[HSE06 on r2SCAN geometries] InP (space group F-43m), substitutional Cu on the In site at the P-core 30° Shockley partial, Burgers vector 1/6⟨112⟩, line along ⟨110⟩, glide plane (111), core structure: glide set, with its core atoms paired along the line, one defect per 16.7 Å of line (remark: the same calculation in r2SCAN missed its lab check in Si; includes the potential of a charged line, which depends on the cell): binding energy to the dislocation (positive if they attract, Fermi level at mid-gap, charge -1 at the core and -2 in the bulk) = 0.67 eV, binding energy to the dislocation (positive if they attract, charge -1) = 0.70 eV, binding energy to the dislocation (positive if they attract, charge -2) = 0.48 eV
[HSE06 on r2SCAN geometries] Si (space group Fd-3m), substitutional Zr on the Si site at a perfect screw dislocation, Burgers vector 1/2⟨110⟩, line along ⟨110⟩, core structure: glide set, reconstructed with a double period, one defect per 15.4 Å of line (remark: the same calculation in r2SCAN missed its lab check): binding energy to the dislocation (positive if they attract, charge 0) = 1.96 eV
[dielectric-dependent r2SCAN hybrid on r2SCAN geometries] GaAs (space group F-43m), Bi_As substitutional defect at a 30° Shockley partial with As core, Burgers vector 1/6⟨112⟩, line along ⟨110⟩, glide plane (111), core structure: glide set, with its core atoms paired along the line, one defect per 16.0 Å of line (remark: the same calculation in r2SCAN missed its lab check in Si): binding energy to the dislocation (positive if they attract, charge 0) = 0.38 eV
[r²SCAN] GaN (space group P6₃mc), Sc_Ga at an (a+c)-type threading mixed dislocation, b = (1/3)⟨11-23⟩, u = [0001], gliding on (1-100), lowest-energy core of those found, linear defect density 1/(10.4 Å) (remark: this method missed its lab check in Si; may not be converged with the cell's size; the clean core glided as it trapped holes): binding energy to the dislocation (positive if they attract, Fermi level 0.5 eV above the valence band) = 1.33 eV, binding energy to the dislocation (positive if they attract, Fermi level 1.99 eV above the valence band) = 1.33 eV
[dielectric-dependent r2SCAN hybrid on r2SCAN geometries] SiC (space group F-43m), substitutional Mg on the Si site at the C core of the Lomer edge dislocation, Burgers vector 1/2⟨110⟩, line along ⟨110⟩, glide plane (001), core structure: 5/7 ring, one defect per 12.3 Å of line (remark: the same calculation in r2SCAN missed its lab check in Si; the crystal between the cell's cores is strongly sheared): binding energy to the dislocation (positive if they attract, charge -1) = 2.49 eV
[HSE06 on r2SCAN geometries] C (space group Fd-3m), S on C's site at the 30° Shockley partial, Burgers vector 1/6⟨112⟩, line along ⟨110⟩, glide plane (111), core structure: glide set, with its core atoms paired along the line, one defect per 10.1 Å of line (remark: the same calculation in r2SCAN missed its lab check in Si): binding energy to the dislocation (positive if they attract, Fermi level at mid-gap, charge 0 at the core and +1 in the bulk) = 3.79 eV, binding energy to the dislocation (positive if they attract, charge +2) = 1.22 eV, binding energy to the dislocation (positive if they attract, charge +1) = 2.97 eV, binding energy to the dislocation (positive if they attract, charge 0) = 4.80 eV, binding energy to the dislocation (positive if they attract, charge -1) = 5.43 eV
[r²SCAN] GaP (space group F-43m), As_Ga substitutional defect at a 90° Shockley partial with Ga core, Burgers vector 1/6⟨112⟩, line along ⟨110⟩, glide plane (111), core structure: glide set, with the double-period reconstruction, one defect per 15.4 Å of line (remark: this method missed its lab check in Si; includes the potential of a charged line, which depends on the cell): binding energy to the dislocation (positive if they attract, Fermi level at mid-gap, charge +2 at the core and +1 in the bulk) = 1.70 eV, binding energy to the dislocation (positive if they attract, charge +2) = 2.19 eV, binding energy to the dislocation (positive if they attract, charge +1) = 1.75 eV
[HSE06 on r2SCAN geometries] ZnSe (space group F-43m), substitutional Fe on the Zn site at a perfect screw dislocation, b = 1/2⟨110⟩, u = ⟨110⟩, minimum-energy core found, linear defect density of one per 16.0 Å (remark: the same calculation in r2SCAN missed its lab check in Si): binding energy to the dislocation (positive if they attract, charge 0) = 0.20 eV, binding energy to the dislocation (positive if they attract, charge +1) = 0.31 eV
[GGA-PBEsol] Nb (space group Im-3m), rhenium replacing niobium at the pure screw (1/2)⟨111⟩ dislocation, dislocation with b = 1/2⟨111⟩ lying along ⟨111⟩, defect–image distance 8.5 Å along the line (remark: the same calculation in r2SCAN missed its lab check in other metals; only the best place tried, as it's hardly bound or is repelled): binding energy to the dislocation (positive if they attract) = -0.05 eV
[HSE06 on r2SCAN geometries] CdTe (space group F-43m), interstitial Na at the Cd core of the Frank partial of interstitial type, Burgers vector 1/3⟨111⟩, line along ⟨110⟩, fault plane (111), lowest core structure found, one defect per 18.5 Å of line (remark: the same calculation in r2SCAN missed its lab check in Si; the core shifts or is rebuilt, so it depends on the defects' spacing; includes the potential of a charged line, which depends on the cell): binding energy to the dislocation (positive if they attract, Fermi level 0.93 eV above the valence band) = 0.50 eV, binding energy to the dislocation (positive if they attract, Fermi level 1.49 eV above the valence band) = 0.52 eV
[r²SCAN] AlSb (space group F-43m), Zn interstitial at the Al-core 30° Shockley partial dislocation, Burgers vector 1/6⟨112⟩, line along ⟨110⟩, glide plane (111), core structure: glide set, with its core atoms paired along the line, one defect per 17.5 Å of line (remark: this method missed its lab check in Si): binding energy to the dislocation (positive if they attract, charge 0) = 0.43 eV, binding energy to the dislocation (positive if they attract, charge +2) = 1.24 eV, binding energy to the dislocation (positive if they attract, charge +1) = 0.66 eV
[r²SCAN] GaSb (space group F-43m), Cu interstitial at the Ga-core 90° Shockley partial dislocation, Burgers vector 1/6⟨112⟩, line along ⟨110⟩, glide plane (111), core structure: glide set, with the double-period reconstruction, one defect per 17.3 Å of line (remark: this method missed its lab check in Si; includes the potential of a charged line, which depends on the cell): binding energy to the dislocation (positive if they attract, charge +1) = 0.74 eV
[RPBE on PBEsol geometries] Ti (space group P6₃/mmc), W substituting for Ti at an ⟨a⟩-type edge dislocation on the prismatic plane, slip vector 1/3⟨11-20⟩, slip plane (1-100), dislocation line parallel to [0001], linear defect density 1 per 9.2 Å (remark: the same calculation in r2SCAN missed its lab check in other metals): binding energy to the dislocation (positive if they attract) = 0.68 eV
[GGA-PBEsol] Ta (space group Im-3m), bismuth replacing tantalum at the 71-degree mixed (1/2)⟨111⟩ dislocation, b = 1/2⟨111⟩, line direction ⟨111⟩, slip plane (110), defect spacing of 8.5 Å along the line (remark: the same calculation in r2SCAN missed its lab check): binding energy to the dislocation (positive if they attract) = 0.40 eV
[r2SCAN on PBEsol geometries] Zr (space group P6₃/mmc), interstitial carbon at the prism-plane ⟨a⟩-type edge dislocation, slip vector 1/3⟨11-20⟩, slip plane (1-100), dislocation line parallel to [0001], linear defect density 1 per 10.2 Å (remark: this method missed its lab check in other metals): binding energy to the dislocation (positive if they attract) = 0.16 eV
[r2SCAN on PBEsol geometries] Au (space group Fm-3m), substitutional Ga on the Au site at the 1/2⟨110⟩ 60° dislocation, b = 1/2⟨110⟩, line direction ⟨110⟩, slip plane (111), defect spacing of 8.7 Å along the line (remark: this method missed its lab check in other metals): binding energy to the dislocation (positive if they attract) = 0.16 eV